Be4HgTe5 in I-4m2 by r²SCAN+rVV10 => calculated band gap 1.5 eV
NaO3Os in P21/m, (100) surface by DFT (r2SCAN) => ionization potential 2.1 eV
Hf19Os25Ga11 in I4 by DFT (r2SCAN) => bulk modulus 232 GPa
InLaSe in P4/nmm, (112) surface by r²SCAN+rVV10 => surface energy 0.7 J/m²
CuLiO2 in P21/c by r²SCAN+U+rVV10 => net magnetic moment 0.0 μB per atom
As15BaLa16 in Fm-3m, spin-unpolarized by r²SCAN+rVV10 => density 6.86 g/cm³, cohesive energy 5.04 eV/atom, states at Fermi level 0.659 per eV per atom
Nb2Se4Sr in Pbcn, (001) surface by r²SCAN+rVV10 => surface energy 0.9 J/m²
Si2AsH4 in Fddd by DD-RSH-CAM with spin-orbit coupling => calculated excess of the least direct gap over the band gap by DD-RSH-CAM 0.00 eV